First-principles data

| compound | space group | system | theory | remark | result |
|---|---|---|---|---|---|
| V_N–H complex near the Al2SiO5/GaN(0001) interface | - | in the GaN, 0.8 Å away from interface 2 with Al2SiO5, nitrogen face (000-1) | r²SCAN | one site in one model; a metastable level in HSE06; includes a wider rearrangement of the stack; its depth differs with its charge; the same calculation in HSE06 missed its lab check | ε(+1/0) − E_VBM, GaN 1.04 eV |
| CoCp(CO)2 adsorbed on hydroxylated β-Ga2O3(010), with 5.8 terminal OH and 5.8 bridging OH per nm² | - | coverage 0.73 × 10¹⁴ cm⁻², molecular state | RPBE-D3//r2SCAN+rVV10 | not checked against measurements | adsorption energy (negative if bound) -0.68 eV |
| monoclinic ZrO2 | P21/c | Hf on Zr's site next to La on Zr's site, charge -1, atom: Hf with 7 O at 2.06 to 2.21 Å, part of the defect | PBEsol ΔSCF on r2SCAN geometries | such values missed their lab check, which had only other elements; the frozen core may make Hf's shifts 10 to 20% too large | Hf 4f XPS chemical shift vs. Hf on the Zr site (q = 0) -0.18 eV |
| cubic CoSi2 | Fm-3m, cubic | decohesion at a (111) layer of antimony atoms substituting for silicon, CaF2-type structure, Sb areal density 2.05 nm⁻² or 1 per 4 in-plane primitive cells, neutral supercell, cut between layers spaced 1.53 Å, Si outermost on both faces | r²SCAN | - | traction at a rigid opening displacement of 0.25 Å 23.4 GPa; traction at a rigid opening displacement of 0.45 Å 26.2 GPa; traction at a rigid opening displacement of 0.65 Å 24.0 GPa; traction at a rigid opening displacement of 0.9 Å 18.8 GPa; traction at a rigid opening displacement of 1.4 Å 6.84 GPa; traction at a rigid opening displacement of 2.2 Å 1.66 GPa |
| the reaction MoCl5* + SiH3* → MoCl4* + SiH3Cl* on Mo/Si-terminated tetragonal MoSi2(110) | - | - | harmonic transition-state theory on RPBE//rev-vdW-DF2 | - | log₁₀(k1/s⁻¹), forward step, per site with θ = 1 for each adsorbed reactant, T = 200 °C 5.6; log₁₀(k1/s⁻¹), forward step, per site with θ = 1 for each adsorbed reactant, T = 300 °C 6.8; log₁₀(k1/s⁻¹), forward step, per site with θ = 1 for each adsorbed reactant, T = 400 °C 7.7; 300 °C reverse rate constant per site at unit coverages, log10(k/s⁻¹) 3.5 |
| RhCl(PF3)2 adsorbed on the Rh(211) surface precovered with 4.5 × 10^14 Si atoms/cm² | - | 1.78 nm² of surface per periodic cell | RPBE//rev-vdW-DF2 | the same calculation in rev-vdW-DF2 missed its lab check on clean surfaces; a bond is so stretched that an adsorbate may be little more than its pieces; it may split as it lands | adsorption energy E_ads (negative = bound) -2.50 eV |
| gas-phase ligand exchange Rh(MeCp)(chd) + AlCl3 → Rh(chd)Cl + Al(MeCp)Cl2 | - | chd: 1,3-cyclohexadiene | ωB97M-V//ωB97X-D3(BJ) | not checked against measurements; one step's saddle wasn't found in DFT | TS enthalpy at 298 K relative to separated reactants (singlet pathway, step 1 of 2) -18.8 kJ mol⁻¹ |
| amorphous indium gallium oxide with an atomic In:Ga ratio of 1:2 | - | O atom (bonded to 1 In and 2 Ga; 2.85 Å from the defect) (the higher in shift of 2 such) at an O vacancy holding two H (charge +2; as one H on metal and a hydroxyl; the missing O was bonded to 3 Ga; nearest metals Ga at 2.0 Å, Ga at 2.1 Å, Ga at 2.3 Å, Ga at 2.8 Å and Ga at 3.1 Å) | r²SCAN | not checked against measurements; a learned potential made the glass; without the cell's charged background, about 0.2 eV higher per unit of positive charge; with the core hole its sign may differ | O 1s binding energy shift in the initial-state approximation, relative to the O mean in the pristine film 0.46 eV; ΔEB(O 1s, initial state) with respect to the same site in the defect-free cell 0.31 eV |